Calculations on a neutral S interstitial in HfZrS4 (space group P2/m) (24-atom cell, from the pure elements) with optB88-vdW (remark: doubtful: it includes the strain energy of another functional's geometry) yield a formation energy of 1.29 eV.
Calculations on In3Ga3AsP4Sb (space group Pm) with PET-OMat-S (machine-learned potential) yield a volume per atom of 25.5 Å3/atom.
Calculations on the (010) surface of PdNiGeSi (space group Pmc21) (17.7 Å film) with GGA-PBE yield a work function of 4.28 eV.
Calculations on a sheet of LiSbO2 (space group P4mm) (3 layers) with rev-vdW-DF2 yield a harmonic average of the effective mass of holes over crystal directions of 0.727 m0.